First-principles data

formula	space group	case	theory	remark	formation energy [eV/atom]
In2SeS	P-6m2	-	r2SCAN	doubtful: it includes the strain energy of another functional's geometry	-0.7
In3Se2S	Cm	-	LDA	doubtful: it includes the strain energy of another functional's geometry	-0.5
La2ScTiO6	Pm	-	PBEsol	-	-3.4
Mo2Se3Te	-	two-dimensional structure	rSCAN	doubtful: it includes the strain energy of another functional's geometry	-0.6
TaWMo2Se8	Pmm2	-	PBE+D3(BJ)	-	-0.7
Sc4InN5	I4/m	-	LAK	doubtful: it includes the strain energy of another functional's geometry	-1.7
HfMo5N6	P-31m	-	PBEsol	doubtful: it includes the strain energy of another functional's geometry	-1.0
Pd2TeSe3	Pc	-	optB86b-vdW	doubtful: it includes the strain energy of another functional's geometry	-0.3
Sc2GaAlO6	R3	-	LDA	-	-3.3
MgEr4Co	F-43m	-	PBE	-	-0.2
ZnIn2TiN4	P-6m2	-	PET-OMat-S (machine-learned potential)	-	-0.3
WMoIrAg	Pmm2	-	PBEsol	-	0.2
CuPt-ordered InGaSb2	-	-	PBEsol	-	-0.1
TiW4	C2/m	-	LDA	-	-0.1
PbHgSeTe	R3m	-	LDA	-	-0.2
AgCaP	P-62m	-	LDA	doubtful: it includes the strain energy of another functional's geometry	-0.8